formula, case, functional, remark, "highest occupied level of the slab (after the step, with any gaseous product gone, relative to vacuum) [eV]", "lowest unoccupied level of the slab (after the step, with any gaseous product gone, relative to vacuum) [eV]", "change in the cell's outward dipole (after the step, with any gaseous product gone, from the surface before the step) [e Å]"
(101) face of α-cristobalite (SiO₂) bearing 4.9 single silanols (≡Si–OH) per square nanometre, "reaction Ga-O-H* + SiH(NMe2)3 → Ga-O-SiH(NMe2)2* + HNMe2 (next cycle's ligand exchange; following O-H* + GaMe3 → O-GaMe2* + CH4 and then O-GaMe2* + H2O → O-GaMe(OH)* + CH4 and then O-GaMe(OH)* + H2O → O-Ga(OH)2* + CH4; the grafted Ga is bonded to one O and one OH of the surface), lateral cell size 1.63 nm²", r2SCAN+rVV10, the starting surface has a lower form, -5.56, -1.03, 0.52